At the r2SCAN+rVV10 level, the reaction Si-H + CH3OH → Si-OCH3 + H2 of one molecule with one Si-H bond in hydrogenated amorphous silicon, with 10% H (modelled as H12Si108) (at one 1.49 Å bond picked for a low product, with the attacked Si bonded to 1 H and 3 Si, and the leaving H to 1 Si) (remark: this method missed its lab check on reaction energies; a learned potential made the glass; some cells of the glass have a lower form) shows an E_products − E_reactants (free molecule and empty glass as reactants, byproduct removed to the gas phase) of -0.81 eV.
According to r2SCAN+rVV10, the reaction Si-C + HBr → Si-Br + H-C of one molecule with one Si-C bond in amorphous SiOCN with 11 at.% H (Si40O40N18C10H14 model) (average of 3 typical bonds) (remark: this method missed its lab check on reaction energies; the glass is a bond-switching model; many such bonds gave no path) has an overall reaction energy from the free gas molecule and guest-free glass to the product (negative if downhill) of 0.53 eV.
According to r2SCAN molecular dynamics, the recoil ejection of HfCl from the surface of rearranged form of bare monoclinic HfO2(001), then modified (O replaced by 2 Cl: 0.9 per nm²) (kick along the outward normal to the group HfCl as a whole, which has 4 Hf-O bonds to the surface and whose Hf lies 1.77 Å below the highest atom, 1.06 nm² cell at 0 K) (remark: not checked against measurements) has an estimated outward kinetic energy of the ejected HfClO2 after a recoil of 22.37 eV of 2.11 eV and an estimated outward kinetic energy of the ejected HfClO2 after a recoil of 26.56 eV of 5.74 eV.
At the DFT-r2SCAN level, an O atom (bonded to 5 Zn; to 4 Zn without the defect; 3.60 Å from the defect) at interstitial H (charge -1; as a hydroxyl; nearest metals Zn at 2.5 Å, Zn at 2.5 Å, Zn at 2.5 Å, Zn at 2.6 Å and Zn at 3.1 Å) in amorphous In-Zn oxide (In:Zn = 1:5) (remark: not checked against measurements; a learned potential made the glass; it may ionize in a larger cell; metals trap two of the electrons, and in HSE06 such forms are almost never as stable as charge +1; without the cell's charged background, about 0.2 eV higher per unit of positive charge; with the core hole its sign may differ) shows a ΔE_B(O 1s, initial state) with respect to the pristine-film O average of -0.12 eV and an initial-state ΔBE(O 1s) vs. the same atom without the defect of -0.09 eV.
At the rev-vdW-DF2 level, RhO(hexafluoroacetylacetonato) on the (100) surface of rhodium (hfac: hexafluoroacetylacetonate) (remark: this method missed its lab check) shows a formation energy referenced to solid Rh and gas-phase H2O, CH4, HF and H2 of 8.83 eV.
At the DFT-HSE06 level, Y incorporated on the Sn sublattice in rutile stannic oxide (net spin moment: 2 μB for charge +1, 1 μB for charge 0) shows a mass-weighted displacement ΔQ between charge states +1 and 0 of 3.49 amu^½ Å and a largest atomic displacement between the +1 and 0 charge states of 0.20 angstrom.
At the PBEsol on HSE06 geometries level, Al on Ga's site next to Ca on Ga's site in β-Ga2O3 [C2/m] (charge 0, spin 1/2, on the Ga site with 6 O at a mean 2.00 Å and the Ga site with 6 O at a mean 2.00 Å, about C1 symmetry, nucleus: Ca with 6 O at 2.14 to 2.32 Å, part of the defect, 2.32 Å from the atom with the most spin) shows a ⁴³Ca quadrupolar coupling constant C_Q of -3.75 MHz and a net spin within the atom's Voronoi cell of -0.003 electrons.
At the RPBE//rev-vdW-DF2 level, SiH4* → SiH3* + H* on CoSi2(111), Si-terminated, 3.4 acac nm⁻² precoverage (1.49 nm² cell, acac: acetylacetonate) (remark: the surface itself rearranges; the layer rearranges into a lower form than its reference; the layer has a lower arrangement that the search missed; counts from the reactant's rearranged layer; the top may be too high, as its layer is in a higher form than the reactant's) shows an E_a from the adsorbed reactant of 1.95 eV.
At the LC-ωPBE-D3(BJ)/SMD//B3LYP-D4 level, the aqueous cleavage of the Si-N bond of SiF3-NHSiH3 (a cluster model of silicon nitride) by HF2⁻ (2 further explicit waters, etchant at 1 mol/L, associative path) (remark: this method missed its lab check; the change with temperature is unreliable; a deeper minimum may come first, from which it would be higher; ωB97M-V's Si-N barriers are far below those from measured etch rates) shows a log10 of the reaction rate per bond in 1/s from the Eyring equation at 80 °C with 1 M etchant of 7.7.
At the PBE0-D3(BJ)/SMD//B3LYP-D4 level, the aqueous Al–P oxidation reaction between H2O2 and the AlCl2(H2O)–PH2 molecular cluster model of AlP (1 M etchant, +3 explicit H2O, multi-step oxidation) (remark: this method missed its lab check; includes the metal's uptake of water; the metal may hold too few waters) shows a Gibbs energy ΔG at 25 °C of the third intermediate referenced to the separated reactants (uncleaved bond, new ligand other than water at the metal centre) of -44.2 kJ/mol, a Gibbs energy of the fourth transition state relative to the separated reactants (P-O forms, Al-P breaks, O-O breaks and 2 H transfers, 25 °C) of 15.6 kJ/mol and a Gibbs free energy change from the separated reactants to the product complex at 25 °C of -420.5 kJ/mol.
According to DD-RSH-CAM, F incorporated on the S sublattice in 3R-molybdenum(IV) sulfide [#160] (lattice site of multiplicity 3 and Wyckoff letter a, bonded to 3 Mo, bond lengths averaging 2.40 Å) (remark: this method missed its lab check on levels) has a configuration-coordinate crossing-point barrier for electron capture by the +1 charge state of 0.27 eV.
At the DFT-HSE06 level, Sc on Al's site next to a vacancy of Al in wurtzite AlN [P63mc] (charge -1, spin 1, about Cs symmetry, nucleus: Al with 4 N at 1.87 to 1.89 Å, 1.87 Å from the atom with the most spin, mean of 2 alike) shows a quadrupole coupling constant C_Q(²⁷Al) of 3.09 MHz, an EFG asymmetry parameter η of 0.69, a net spin within the atom's Voronoi cell of -0.001 electrons, a spin-up minus spin-down s occupation in the atom's PAW sphere of -0.003 electrons, a PAW-sphere p spin population of the atom of -0.005 electrons and an atomic d spin population ρ_d (PAW sphere) of 0.004 electrons.
At the r2SCAN on r2SCAN+rVV10 geometries level, a surface Cu atom (bonded to 2 O, and to Cl of the adsorbate; level with the adsorbate-free surface's top heavy atom) beside reacted Si2Cl6 (split into Cl4Si2 (on Cu and O) and 2 × Cl (on Cu)) on bare, unpassivated (111) Cu2O (adsorbate coverage of 0.81 per nm²) (remark: another termination may be more stable; the surface is metastable, as it has a lower form; other products may be lower; less sure, as electrons probably drifted into a level that the hole pulls down) shows a Bader atomic charge q(Cu) in the core-hole final state, hole charge counted of 1.15 e.
According to DD-r2SCAN, a B-vacancy complex in cubic diamond (carbon) (net spin moment: 0 μB for charge +1, 1 μB for charge 0) has a (+/0) CTL above the VBM of 0.80 eV and a (+/0) CTL below the CBM of 4.79 eV.
According to rev-vdW-DF2//r2SCAN+rVV10, the reaction HBr(g) → HBr(surface, split or whole) on tetragonal SrTiO3(001) surface with SrO termination, bare to begin with, plus 7.4 adsorbed HBr per nm² (1.21 nm² supercell) (remark: not checked against measurements; a rebuilt layer, which a real surface needn't reach) has a mean ΔE_rxn from zero up to this coverage of -1.83 eV and an avg. reaction energy, initial coverage 5.0 nm⁻², final coverage as stated of -1.36 eV.
At the DFT-HSE06 level, interstitial Pt in zinc-blende BP [F-43m] (remark: a lower state may be missing; this method missed its lab check on levels) shows a ZPL (e⁻ capture at q = +1) of 1.58 eV.